DFT results

Task: estimate the PBE+rVV10L result for a free-standing 2D crystal of NbSeTe [P6_3mc, no. 186] (layer number N = 1).
Answer: DOS within ~0.2 eV of EF 1.036 states/eV per atom

Q: What does PBE give for a (110) film of ScNbGa2 (about 8 Å thick)?
A: The DOS within ~0.2 eV of EF is 0.750 states/eV per atom.

Task: estimate the PBE result for the (100) surface of LaSi (lanthanum monosilicide) [Cmcm, no. 63] (t_film = 9.2 Å).
Answer: DOS within ~0.2 eV of EF 0.894 states/eV per atom

Task: estimate the PW91 result for a (110)-cut slab of FeNi (roughly 9 Å in thickness, corresponding to a {100} face of the cubic parent).
Answer: DOS within ~0.2 eV of EF 0.855 states/eV per atom and maximum site-projected spin moment 2.945 μ_B